Simulation summary

Calculations on tetragonal FeCo5Ga4 intermetallic (P4/mmm) with r2SCAN yield a bulk elastic modulus of 186 GPa.